First-principles data

| formula | case | functional | remark | quadrupole coupling C_Q of ⁶⁷Zn [MHz] | field-gradient asymmetry η |
|---|---|---|---|---|---|
| a-InGaZnO4 (cooling rate 3 K/ps) | Zn atom (neighbours O at 1.90, 1.92, 2.02 and 2.41 Å; nearest metal In at 3.01 Å; 2.5 Å from the defect) at an O vacancy (charge +2; the missing O was bonded to 2 In and 1 Zn; nearest metals In at 2.2 Å, Zn at 2.5 Å, Ga at 2.9 Å, In at 3.4 Å and Zn at 3.5 Å) | r²SCAN | such values missed their lab check; a learned potential made the glass | 39.9 | 0.79 |